Simulation summary

Within r²SCAN+SOC, the (111) surface of cubic Ga3Mg in Pm-3m, #221 (7.2 Å slab) is found to have a work function Φ of 4.0 eV.